DFT results

amorphous Si3N4 with 4.3 NH2 and 4.3 NH per nm², N atom (bonded to 2 C and Hf, and to Si of the surface) of intact adsorbed Hf(NMe2)4, coverage 0.86 per nm²; PBEsol ΔSCF on r2SCAN+rVV10 geometries (remark: its lab check passed, but had no case like this; one small patch, and a learned potential made the glass; the surface is metastable, as it has a lower form; a bond of the surface opens); core-level N 1s binding energy (from the vacuum level of the adsorbate-free surface, calibrated to one measured line) 403.64 eV; core-level N 1s binding-energy shift (relative to the substrate's own line) 2.47 eV
α-cristobalite SiO₂ (101) with silanol number αOH = 4.9 nm⁻² (single silanols), N atom (in C6H20HfN3O3Sn; bonded to 2 C, Sn and Hf) of the adsorbed product of the step Hf-O-H* + Sn(NMe2)4 → Hf-O-Sn(NMe2)3* + HNMe2 (earlier: HfCl4 binds at O-H and loses Cl as HCl, then H2O replaces the grafted group's Cl with OH, releasing HCl (three times)), coverage = 0.61/nm2; HSE06 ΔSCF on r2SCAN+rVV10 geometries (remark: its lab check passed, but had no case like this; the product may have lower forms); core-level N 1s binding energy (from the vacuum level of the adsorbate-free surface, calibrated to one measured line) 404.70 eV